Ca1 Cu1 N1 (P42/mmc, No. 131)
functional: r2SCAN
E_f: -0.67 eV atom⁻¹

P6 Si5 Sn1 (Cm, No. 8)
functional: rVV10
atomic volume: 22.0 Å³ per atom

Cd1 Sn1 Te4 Zn2 (I-4, No. 82), -1.5% strain applied along the [001] axis
functional: r2SCAN
atomic volume: 33.9 Å³ per atom

Au1 In1 Ni2 (P4/mmm, No. 123)
functional: vdW-DF3-opt2
remark: doubtful: the average over energy may be far from the value at the Fermi level itself, and can even change the other way
N(E) within ~0.2 eV of E_F: 0.315 states/eV per atom

ordered Mg1.5Zn0.5OS (Pmm2, No. 25)
functional: HSE06
atomic volume: 13.7 Å³ per atom

Cu1 Mo1 Nb1 Zr1 (F-43m, No. 216)
functional: MACE-MPA-0 (machine-learned potential)
remark: without LO-TO splitting
maximum zone-center phonon frequency (no LO-TO splitting): 183 1/cm

ordered Cd0.25Mg0.75S0.75Se0.25 (R3m, No. 160)
functional: SevenNet-0 (machine-learned potential)
shear modulus (VRH average): 18.20 GPa
VRH Young's modulus: 48.87 GPa
stiffness matrix element C11: 80.61 GPa
stiffness matrix element C12: 38.57 GPa
stiffness matrix element C13: 33.95 GPa
stiffness matrix element C33: 91.78 GPa

ordered In0.5Al0.5N (P3m1, No. 156), (11-20)-plane biaxial strain: +1%, cell clamped out of plane
functional: r2SCAN
average distance from each atom to its closest neighbor: 1.963 angstrom
minimum distance from In to its nearest neighbors: 2.110 angstrom
d_max from In to its first coordination shell: 2.204 angstrom

As1 Ba1 Rh2 (R-3m, No. 166)
functional: r2SCAN
remark: without LO-TO splitting
maximum zone-center phonon frequency (no LO-TO splitting): 211 1/cm

ordered Sc0.5In0.25Ga0.25N (R-3m, No. 166)
functional: PBEsol
computed E_g^dir: 2.195 eV

Cs1 Li1 Na1 S4 Ta1 (I-4, No. 82), under 2 GPa
functional: r2SCAN
cell parameter a: 6.928 angstrom
c-axis lattice parameter: 8.664 angstrom
density ρ: 3.770 g/cm^3
average distance from each atom to its closest neighbor: 2.502 angstrom
minimum distance from S to its nearest neighbors: 2.271 angstrom
d_max from S to its first coordination shell: 2.504 angstrom

In2Ga2AlP5 (Imm2)
functional: r2SCAN
⟨ε_∞⟩: 9.059
n_avg (long-wavelength limit, mean over directions): 3.010